- wurtzite GaN [P63mc], Si on Ga's site next to a vacancy of Ga, charge -1, spin 1/2, about C1 symmetry, nucleus: Ga with 4 N at 1.92 to 1.95 Å, 1.93 Å from the atom with the most spin: PBEsol on HSE06 geometries quadrupole coupling eQVzz/h of ⁶⁹Ga -12.0 MHz, net spin on the atom (in its Voronoi cell) 0.001 electrons